Calculated properties

We ran r2SCAN on HSE06 geometries on Fe on Ga's site next to Si on Ga's site in wurtzite GaN (P63mc) (charge +1, spin 5/2, about C1 symmetry, nucleus: Ga with 4 N at 1.95 Å, 3.2 Å from the atom with the most spin) and found that its nuclear quadrupole coupling constant (NQCC) of gallium-69 is -2.06 MHz and its N↑ − N↓ in the atom's Voronoi cell is 0.011 electrons.
We ran binary-encounter-Bethe (BEB) theory on G0W0 levels//ωB97X-D3(BJ) on gaseous TaF5 (name: tantalum pentafluoride) (remark: not checked against measurements) and found that its total electron-impact ionization cross section Q_ion(500 eV) is 5.83 Å² and its total electron-impact ionization cross section Q_ion(1000 eV) is 3.74 Å².
We ran harmonic transition-state theory on r2SCAN+rVV10//rev-vdW-DF2 on the reaction CH3OH* → CH2OH* + H* on Al-terminated NiAl(100) (remark: the same calculation in rev-vdW-DF2 missed its lab check on barriers) and found that its log10 of the forward rate constant in s⁻¹ at 200 °C is 0.6, its log10 of the forward rate constant in s⁻¹ at 300 °C is 2.5, its log10 of the forward rate constant in s⁻¹ at 400 °C is 3.9, its base-10 logarithm of the per-site reverse rate constant in s⁻¹ at 300 °C and unit coverages is -4.1 and its log10 of the reactive sticking probability at 300 °C is -4.0.
When a Si atom (in Cl3Si; bonded to 3 Cl, and to Ge of the surface) of the adsorbed product of the step Ge-H* + SiCl4 → Ge-SiCl3* + HCl on Ge(100)-(2×1), with one H on each dimer atom (coverage 0.78 per nm²) is calculated with HSE06 ΔSCF on r2SCAN+rVV10 geometries (remark: its lab check passed, but had no case like this; the product may have lower forms), the EB(Si 2p3/2) (adsorbate-free surface E_vac = 0, calibrated to one experimental line) is 107.04 eV.
We ran binary-encounter-Bethe (BEB) theory on G0W0 levels//ωB97X-D3(BJ) on gaseous SnMe3Br (name: bromotrimethyltin) (remark: not checked against measurements) and found that its incident electron energy at maximum ionization cross section is 64 eV.
When C replacing Si (CSi) in β-trisilicon tetranitride (spin state with total moment 1 μB for defect charge +1 and 0 μB for defect charge 0) is calculated with HISS (remark: one vibration describes it poorly; from an extrapolated curve; such values missed their lab check), the HR factor, q = +1, starting at the q = 0 geometry is 32.
We ran DFT (r2SCAN) on an O atom (neighbours Ga at 1.88 Å (which has 4 O), Zn at 2.01 Å (3 O), Zn at 2.06 Å (4 O), Zn at 2.10 Å (4 O); 2.31 Å from the defect) at an O vacancy holding one H (charge 0; as H on metal; the missing O was bonded to 2 Ga and 1 Zn; nearest metals Zn at 1.6 Å, Ga at 2.0 Å, Ga at 2.6 Å, Ga at 3.2 Å and Zn at 3.2 Å) in amorphous GaZnO_x (Ga/Zn = 1/2) (remark: not checked against measurements; a learned potential made the glass; it may ionize in a larger cell; this form is never the stable one in HSE06) and found that its contact hyperfine parameter for O-17 is -68.6 MHz, its oxygen-17 principal hyperfine parameter A of smallest magnitude is -55.5 MHz, its ¹⁷O hyperfine principal value (intermediate in magnitude) is -55.9 MHz and its ¹⁷O hyperfine principal value (largest in magnitude) is -94.3 MHz.
When an O atom (neighbours In at 2.05 Å (which has 3 O), In at 2.05 Å (5 O), In at 2.08 Å (4 O); 4.12 Å from the defect) at an O vacancy holding one H (charge 0; as H on metal; the missing O was bonded to 2 In and 1 Zn; nearest metals In at 2.1 Å, Zn at 2.5 Å, In at 2.5 Å, Zn at 2.6 Å and Zn at 3.7 Å) in amorphous InGaZnO4 of low density (4.75 g/cm³) is calculated with DFT (r2SCAN) (remark: a learned potential made the glass; this form is never the stable one in HSE06), the s-projected atomic spin population (PAW sphere) is 0.007 electrons and the p-electron spin moment of the atom within its PAW sphere is 0.063 electrons.
When Sn replacing Ga complexed with a Ga vacancy defect (SnGa–VGa) in zinc-blende gallium monoarsenide (F4̄3m, no. 216) (charge -1, spin 1/2, about C1 symmetry, nucleus: As with 4 Ga at 2.45 to 2.48 Å, 4.07 Å from the atom with the most spin, the higher in isotropic coupling's size of 2 such) is calculated with hybrid DFT (HSE06) (remark: probably depends on the cell's size; sensitive to the k-mesh; the isotropic part lacks core polarization; in a test radical the isotropic part was over 25% off the all-electron value), the smallest-magnitude principal value of the ⁷⁵As hyperfine tensor is 2.38 MHz, the ⁷⁵As A-tensor principal value (second largest in magnitude) is 3.38 MHz and the largest-magnitude principal value of the ⁷⁵As hyperfine tensor is 60.3 MHz.
When an O atom (bonded to 3 Ga; 3.70 Å from the defect) at interstitial H (charge +1; as a hydroxyl; nearest metals Ga at 2.4 Å, Ga at 2.6 Å, Ga at 2.7 Å, In at 2.8 Å and In at 2.9 Å) in amorphous In-Ga oxide (In:Ga = 1:5) is calculated with DFT (r2SCAN) (remark: not checked against measurements; a learned potential made the glass; without the cell's charged background, about 0.2 eV higher per unit of positive charge; with the core hole its sign may differ), the initial-state oxygen 1s core-electron binding energy minus its mean value in the film without defects is 0.01 eV and the ΔEB(O 1s, initial state) with respect to the same site in the defect-free cell is 0.14 eV.
We ran transition-state theory on HSE06-D3(BJ)//r2SCAN+rVV10 on the etch step (*NH)(*O)2SiF + H2O(g) → (*O)2SiF(OH)···*NH2 (H2O adding across the Si-N back bond; NH in place of one of the site's O neighbours) on α-cristobalite SiO2(101) with 4.9 single silanols per nm² (1.63 nm² cell) (remark: r2SCAN+rVV10 missed its lab check on barriers) and found that its log10 of the rate per empty site in s⁻¹ for gas-phase reactant at 1 Torr crossing the barrier at 25 °C is -13.6, its log10 of the rate per empty site in s⁻¹ for gas-phase reactant at 1 Torr crossing the barrier at 250 °C is -7.0, its log10 of the rate per empty site in s⁻¹ for gas-phase reactant at 1 Torr crossing the barrier at 600 °C is -3.4, its log10 k_ads→TS (s⁻¹) at 25 °C, adsorbed state as reactant is -13.0, its log10 k_ads→TS (s⁻¹) at 250 °C, adsorbed state as reactant is -2.3 and its log10 k_ads→TS (s⁻¹) at 600 °C, adsorbed state as reactant is 3.3.
We ran DD-PBE0 on HSE06 geometries on Be replacing Ga complexed with Li replacing Ga (BeGa–LiGa) in β-gallium sesquioxide (charge 0, spin 1/2, on the Ga site with 4 O at a mean 1.84 Å and the Ga site with 4 O at a mean 1.84 Å, about C1 symmetry, nucleus: Be with 3 O at 1.61 to 1.65 Å, part of the defect, 3.09 Å from the atom with the most spin) and found that its isotropic hyperfine coupling constant for ⁹Be is 1.88 MHz, its axial hyperfine constant (A∥ − a_iso)/2 of the ⁹Be nucleus is -0.70 MHz, its CQ(⁹Be) is 1.70 MHz and its N↑ − N↓ in the atom's Voronoi cell is -0.003 electrons.
When Hf replacing Zr complexed with Ti replacing Zr (HfZr–TiZr) in baddeleyite (zirconium(IV) oxide) (charge -2, spin 1, about C1 symmetry, nucleus: Ti with 7 O at 2.15 to 2.34 Å, part of the defect and with the most spin) is calculated with PBEsol on HSE06 geometries (remark: not checked against measurements), the quadrupole coupling constant eQV_zz/h for titanium-47 is -18.1 MHz.
We ran rev-vdW-DF2 on the reaction MoCp2* + H* → Mo(Cp)* + CpH* on Si-terminated Mo5Si3(110) (remark: this method missed its lab check; the saddle is only one stage's, and another may be higher; the barrier may be far too high, as the path may not begin at the reactant's lowest pose; DFT didn't follow the whole path; the saddle is mainly another motion than the bond's breaking) and found that its Ea relative to separately adsorbed reactants is 2.03 eV.
We ran r2SCAN ΔSCF on r2SCAN+rVV10 geometries on a Cl atom (bonded to 2 Zn of the surface) of reacted TaCl5 (split into Cl4Ta (on F, O and Zn) and Cl (on Zn)) on fluorinated wurtzite-phase ZnO(101̄0) carrying 11.9 F/nm² (adsorbate coverage of 0.75 per nm²) (remark: not checked against measurements; the surface is metastable, as it has a lower form; other products may be lower) and found that its EB(Cl 2p3/2) minus mean EB of the 5 Cl bonded to Ta in gaseous TaCl₅ is -0.49 eV, its ΔBE_i(Cl 2p3/2) vs. gas-phase TaCl₅ (Cl bonded to Ta), mean over 5 such atoms is 0.37 eV and its final-state component of the Cl 2p3/2 core-level shift (CLS) vs. Cl bonded to Ta in gas-phase TaCl₅, mean of 5 such atoms is -0.86 eV.
We ran HSE06 on r2SCAN geometries on an In atom (bonded to 6 O at 2.06 to 2.59 Å) in amorphous InGaO_x (In/Ga = 3/1) (sample 7, generated by quenching, no defect introduced) (remark: such values missed their lab check, which had only other elements; a learned potential made the glass) and found that its ¹¹⁵In quadrupolar coupling constant C_Q is -257 MHz.